{"compound": "trigonal ordered Hg0.25Zn0.75S", "space_group": "P3m1", "system": "-1% biaxial strain in the (0001) plane", "method": "hybrid DFT (HSE06)", "mean electron mass [electron masses]": 0.18}
{"compound": "Cr2Ga2Se5", "space_group": "P-3m1", "method": "HSEsol", "net moment [μB per atom]": 0.88}
{"compound": "orthorhombic lanthanum(III) oxide", "space_group": "Pnma", "method": "mBEEF", "theoretical smallest direct gap [eV]": 3.344, "experiment": "La2O3 (C-form, Ia-3): optical gap 5.6 eV (film, onset of strong absorption, UV absorption edge)"}
{"compound": "monoclinic ordered Cd0.5Hg0.25Zn0.25Te", "space_group": "Pm", "method": "DFT (LDA)", "hole mass (harmonic mean over directions) [m_e]": 0.106}
{"compound": "rhombohedral Bi2CaHg2Na2", "space_group": "R-3m", "method": "DFT-PBEsol", "volume [Å³ per atom]": 29.3}
{"compound": "monoclinic mercurous sulphate", "space_group": "P2/c", "system": "+1.2% biaxial strain in the (001) plane", "method": "HSE06@PBE", "theoretical band gap [eV]": 2.95}
{"compound": "rhombohedral HfSe6VZr", "space_group": "R3", "system": "on the lattice of HfZrVS6", "method": "optB88-vdW", "net moment [μB per atom]": 0.13}
{"compound": "Tl2PdF3Br", "space_group": "Amm2", "method": "hybrid DFT (HSE06)", "theoretical band gap [eV]": 2.55}